Calculated properties

compound; space group; theory; B_0 [GPa]
Ba24Zr3RuO31S; Pmm2; r2SCAN; 76